Simulation summary

Formula  Symmetry  System  Theory  Remark  Result
ScHfZr2  P4/mmm, No. 123  neutral Sc vacancy (V(Sc)), supercell of 32 atoms  r²SCAN  -  density of states within about 0.4 eV of the Fermi level 1.349 states/eV per atom
Mo5RuAgAl  Pmm2, No. 25  -  vdW-DF3-opt2  doubtful: the average over energy may be far from the value at the Fermi level itself, and can even change the other way  density of states within about 0.4 eV of the Fermi level 0.635 states/eV per atom
WRh3  P63/mmc  Sr substituting for W, 1 in 6  r²SCAN  -  density of states within about 0.4 eV of the Fermi level 0.694 states/eV per atom
Ni3Pt3Al2  Fmmm  -  optB88-vdW  -  density of states within about 0.4 eV of the Fermi level 0.814 states/eV per atom; spin polarisation near the Fermi level -18.72 %; largest spin moment on one atom 0.358 μB
Hf2ZrCo9  C2/m, No. 12  -  GGA-PBEsol  -  density of states within about 0.4 eV of the Fermi level 1.371 states/eV per atom; spin polarisation near the Fermi level -38.01 %; largest spin moment on one atom 1.142 μB
AuCu6In  P-6m2, No. 187  neutral Cu vacancy (V(Cu)) (site 1 of 2), supercell of 24 atoms  r²SCAN  -  density of states within about 0.4 eV of the Fermi level 0.279 states/eV per atom
SrRu2SiP  I4mm  -  HSE  -  density of states within about 0.4 eV of the Fermi level 0.332 states/eV per atom
Ba2Zn7In  C222, No. 21  Sr replacing Ba (Sr(Ba)), 1 out of 6  GGA-PBEsol  doubtful: it relaxed to a cell whose proportions differ from the given one's by over 8%  density of states within about 0.4 eV of the Fermi level 0.579 states/eV per atom
Pd4In3  R-3, No. 148  Al replacing In (Al(In)), 1 out of 12  HSE  -  density of states within about 0.4 eV of the Fermi level 0.289 states/eV per atom
CsCl-type IrAl  -  Ni replacing Ir (Ni(Ir)), 1 out of 16  GGA-PBEsol  doubtful  density of states within about 0.4 eV of the Fermi level 0.295 states/eV per atom
Hf2Ir2Co2InGa  P-4m2, No. 115  -  r2SCAN+rVV10  -  density of states within about 0.4 eV of the Fermi level 0.300 states/eV per atom; spin polarisation near the Fermi level 71.27 %; largest spin moment on one atom 1.329 μB
cubic BaMoO3  -  -  PBEsol+U  -  density of states within about 0.4 eV of the Fermi level 0.390 states/eV per atom